When a Cd substitutional in c-Si (charge 0, spin 1, about C3v symmetry, nucleus: Si with 4 Si at 2.31 to 2.36 Å, 2.31 Å from the atom with the most spin, mean of 3 alike) is calculated with HSE06 hybrid DFT (remark: the ground state is unsure; the isotropic part lacks core polarization), the ²⁹Si principal hyperfine coupling constant (smallest in magnitude) is 2.50 MHz, the ²⁹Si A-tensor principal component of second-largest magnitude is 4.11 MHz and the silicon-29 hyperfine interaction along the principal axis of strongest coupling is 4.94 MHz.